[PBEsol] Cu8Te3SeS4 (P1): near-Fermi-level density of states (DOS, window half-width ≈ 0.4 eV) = 0.255 states/eV per atom, alloy formation enthalpy from the Cmc21 parent compounds Cu2TeS and Cu2SeS = 0.413 meV atom⁻¹
[HSE06] LaGa2Al2 (I4/mmm), germanium on the aluminum site, 10% Ge doping: near-Fermi-level density of states (DOS, window half-width ≈ 0.4 eV) = 0.370 states/eV per atom